According to DFT (PBEsol), PdPt<sub>2</sub>Fe<sub>3</sub>Mn<sub>2</sub> (space group Pmm2) (remark: not the ground state) has a density of 12.03 g/cm³, a mean distance to the nearest neighbour of 2.570 Å, a lattice constant a of 3.345 Å, a lattice constant b of 5.634 Å, a lattice constant c of 5.668 Å and a mean distance from the Pd site to its 12 nearest neighbours of 2.715 Å.